When LaO₄SrTi (I4mm, No. 107) (double counting: following, bands: r2scan, kelvin: 600) is calculated with r2SCAN+DMFT at 600 K (remark: with mostly assumed scattering), the paramagnetic DMFT electronic thermal conductivity at 600 K is 6.9 W/(m K).

We ran r2SCAN+DMFT at 600 K on Cu₃O₈Rh₄ (R-3m, No. 166) (double counting: following, bands: r2scan, kelvin: 600) (remark: with mostly assumed scattering) and found that its paramagnetic DMFT electronic thermal conductivity at 600 K is 1.5 W/(m K).